First-principles data

Formula & Symmetry & Method & Result \\
\hline
PbMg2Cl6 & P-31m, trigonal & r²SCAN+rVV10 & mean Bader effective charge QB of Pb 1.39 e; mean Bader effective charge QB of Mg 1.74 e; mean Bader effective charge QB of Cl -0.81 e \\
CePd2Sn2 & P21/m, monoclinic & r2SCAN & mean Bader effective charge QB of Ce 1.58 e; mean Bader effective charge QB of Pd -0.93 e; mean Bader effective charge QB of Sn 0.14 e \\
Nb2SiTe4 & P-1 & r²SCAN+rVV10 & mean Bader effective charge QB of Nb 1.09 e; mean Bader effective charge QB of Si -0.06 e; mean Bader effective charge QB of Te -0.53 e \\
Sr2MnN3 & Cmce, orthorhombic & r2SCAN & mean Bader effective charge QB of Sr 1.49 e; mean Bader effective charge QB of Mn 1.52 e; mean Bader effective charge QB of N -1.50 e \\
Ba6RhAgAu2 & R3, rhombohedral & r2SCAN & mean Bader effective charge QB of Ba 1.01 e; mean Bader effective charge QB of Rh -1.89 e; mean Bader effective charge QB of Ag -1.22 e; mean Bader effective charge QB of Au -1.47 e \\
Ba2ZnP2 & Cmc21 & r²SCAN+rVV10 & mean Bader effective charge QB of Ba 1.32 e; mean Bader effective charge QB of Zn 0.40 e; mean Bader effective charge QB of P -1.52 e \\
Rb2KYCl6 & P21/c, monoclinic & r²SCAN+rVV10 & mean Bader effective charge QB of Rb 0.88 e; mean Bader effective charge QB of K 0.85 e; mean Bader effective charge QB of Y 2.18 e; mean Bader effective charge QB of Cl -0.80 e \\
chromium aluminum carbide & R-3m, rhombohedral & r2SCAN & mean Bader effective charge QB of Cr 0.75 e; mean Bader effective charge QB of Al 0.08 e; mean Bader effective charge QB of C -1.57 e \\
Ba2SiTe4 & P21/m, monoclinic & r²SCAN+rVV10 & mean Bader effective charge QB of Ba 1.44 e; mean Bader effective charge QB of Si 0.97 e; mean Bader effective charge QB of Te -0.96 e \\
Pa2AsON & P3m1 & r2SCAN & mean Bader effective charge QB of Pa 2.23 e; mean Bader effective charge QB of As -1.49 e; mean Bader effective charge QB of O -1.33 e; mean Bader effective charge QB of N -1.65 e \\
C7H5N4Tl & C2/c, monoclinic & r²SCAN+rVV10 & mean Bader effective charge QB of Tl 0.79 e; mean Bader effective charge QB of C 0.12 e; mean Bader effective charge QB of N -0.48 e; mean Bader effective charge QB of H 0.05 e \\
Sm(IO3)3·2H2O & P-1 & r²SCAN+rVV10 & mean Bader effective charge QB of Sm 2.34 e; mean Bader effective charge QB of H 0.63 e; mean Bader effective charge QB of I 2.72 e; mean Bader effective charge QB of O -1.18 e \\
La2MgAg4Zn3 & P-4m2 & r2SCAN & mean Bader effective charge QB of La 1.52 e; mean Bader effective charge QB of Mg 1.43 e; mean Bader effective charge QB of Ag -0.93 e; mean Bader effective charge QB of Zn -0.25 e \\
Fe6O5F7 & C2, monoclinic & r²SCAN+U & mean Bader effective charge QB of Fe 1.92 e; mean Bader effective charge QB of O -1.21 e; mean Bader effective charge QB of F -0.79 e \\
RbAgZrBr6 & P-31c, trigonal & r²SCAN+rVV10 & mean Bader effective charge QB of Rb 0.86 e; mean Bader effective charge QB of Ag 0.55 e; mean Bader effective charge QB of Zr 2.29 e; mean Bader effective charge QB of Br -0.62 e \\
Y3Mg & Immm, orthorhombic & r2SCAN & mean Bader effective charge QB of Mg -1.29 e \\